Task: estimate the r2SCAN meta-GGA result for Al₄CO₄ (No. 36).
Answer: depth of the self-trapped hole's level 1.87 eV and hole self-trapping energy 0.845 eV

Task: estimate the r2SCAN meta-GGA result for In4SiS4 (Pa-3).
Answer: depth of the self-trapped hole's level 0.49 eV and hole self-trapping energy 0.07 eV

Task: estimate the r2SCAN meta-GGA result for wurtz-stannite Li₂CdGeS₄.
Answer: depth of the self-trapped hole's level 0.81 eV and hole self-trapping energy 0.21 eV

Q: What does r2SCAN meta-GGA give for HfO2 (Pca21)?
A: The depth of the self-trapped hole's level is 1.63 eV, the hole self-trapping energy is 0.57 eV and the depth of the level of a hole self-trapped on O is 1.63 eV.

Task: estimate the r2SCAN meta-GGA result for Cs₂CeO₃ (No. 36).
Answer: depth of the self-trapped hole's level 1.24 eV and hole self-trapping energy 0.51 eV

Q: What does r2SCAN+rVV10 give for SbTeS₅ (No. 1)?
A: The depth of the self-trapped hole's level is 0.35 eV and the hole self-trapping energy is 0.054 eV.

Task: estimate the r2SCAN meta-GGA result for CsDy(C₂O₄)(SO₄)·H₂O (No. 14).
Answer: depth of the self-trapped hole's level 3.24 eV and hole self-trapping energy 1.10 eV

Q: What does r2SCAN meta-GGA give for Rb₃Nb(O₂)₄ (No. 121)?
A: The depth of the self-trapped hole's level is 2.55 eV, the hole self-trapping energy is 1.18 eV and the depth of the level of a hole self-trapped on O is 2.55 eV.

Q: What does r2SCAN+rVV10 give for InSiS₃ (No. 162)?
A: The depth of the self-trapped hole's level is 0.65 eV and the hole self-trapping energy is 0.09 eV.

Task: estimate the r2SCAN meta-GGA result for K2NiF4-type Ba₂ZrO₄.
Answer: depth of the self-trapped hole's level 1.52 eV, hole self-trapping energy 0.50 eV and depth of the level of a hole self-trapped on O 1.52 eV

Q: What does r2SCAN meta-GGA give for Ga₂GeO₅ (No. 58)?
A: The depth of the self-trapped hole's level is 2.16 eV and the hole self-trapping energy is 0.934 eV.

Q: What does r2SCAN+rVV10 give for CaCrO4 (I41/amd)?
A: The depth of the self-trapped hole's level is 0.95 eV and the hole self-trapping energy is 0.358 eV.

Q: What does r2SCAN meta-GGA give for La₄Ti₃O₁₂ (No. 148)?
A: The depth of the self-trapped hole's level is 1.75 eV and the hole self-trapping energy is 0.52 eV.

Q: What does r2SCAN meta-GGA give for orthorhombic LaTaO₄?
A: The depth of the self-trapped hole's level is 2.09 eV and the hole self-trapping energy is 0.667 eV.

Q: What does r2SCAN meta-GGA give for zircon-type ScVO₄ (No. 141)?
A: The depth of the self-trapped hole's level is 0.72 eV and the hole self-trapping energy is 0.23 eV.

Q: What does r2SCAN meta-GGA give for hexagonal Li₂O₂?
A: The depth of the self-trapped hole's level is 2.19 eV and the hole self-trapping energy is 0.83 eV.

Task: estimate the r2SCAN meta-GGA result for phenakite-type Li₂MoO₄.
Answer: depth of the self-trapped hole's level 1.71 eV and hole self-trapping energy 0.67 eV

Task: estimate the r2SCAN meta-GGA result for AlH₃ (No. 58).
Answer: depth of the self-trapped hole's level 1.09 eV and hole self-trapping energy 0.285 eV

Q: What does r2SCAN meta-GGA give for GeSiO4 (I-4)?
A: The depth of the self-trapped hole's level is 2.39 eV and the hole self-trapping energy is 1.011 eV.

Task: estimate the r2SCAN+rVV10 result for LiBC₄N₄ (No. 215).
Answer: depth of the self-trapped hole's level 1.21 eV and hole self-trapping energy 0.42 eV

Task: estimate the r2SCAN meta-GGA result for Ba₃Y₂O₆ (No. 139).
Answer: depth of the self-trapped hole's level 1.39 eV and hole self-trapping energy 0.45 eV

Task: estimate the r2SCAN+rVV10 result for HgC₂NH₈Br₃ (No. 11).
Answer: depth of the self-trapped hole's level 2.52 eV and hole self-trapping energy 0.98 eV

Q: What does r2SCAN meta-GGA give for Li₂Ca₄Si₄O₁₃ (No. 2)?
A: The depth of the self-trapped hole's level is 2.70 eV and the hole self-trapping energy is 1.278 eV.

Task: estimate the r2SCAN meta-GGA result for Zn₂HfO₄ (No. 12).
Answer: depth of the self-trapped hole's level 1.25 eV and hole self-trapping energy 0.291 eV

Q: What does r2SCAN meta-GGA give for Sc₂GeO₅ (No. 15)?
A: The depth of the self-trapped hole's level is 2.03 eV and the hole self-trapping energy is 0.751 eV.

Q: What does r2SCAN meta-GGA give for LiZnBO₃ (No. 9)?
A: The depth of the self-trapped hole's level is 1.67 eV and the hole self-trapping energy is 0.657 eV.

Task: estimate the r2SCAN meta-GGA result for TeSO₄ (No. 9).
Answer: depth of the self-trapped hole's level 2.46 eV and hole self-trapping energy 0.99 eV

Q: What does r2SCAN+rVV10 give for Ba(C₃H₂O₃N₃)₂·2H₂O (No. 2)?
A: The depth of the self-trapped hole's level is 2.05 eV and the hole self-trapping energy is 0.906 eV.

Q: What does r2SCAN meta-GGA give for La₆MoO₁₂ (No. 148)?
A: The depth of the self-trapped hole's level is 1.92 eV, the hole self-trapping energy is 0.69 eV and the depth of the level of a hole self-trapped on O is 1.92 eV.

Task: estimate the r2SCAN meta-GGA result for SrZrO3 (Pnma).
Answer: depth of the self-trapped hole's level 1.62 eV and hole self-trapping energy 0.578 eV

Q: What does r2SCAN meta-GGA give for CsHf2(PO4)3 (R-3c)?
A: The depth of the self-trapped hole's level is 2.38 eV and the hole self-trapping energy is 0.89 eV.

Q: What does r2SCAN meta-GGA give for RbAgO (No. 139)?
A: The depth of the self-trapped hole's level is 0.49 eV and the hole self-trapping energy is 0.152 eV.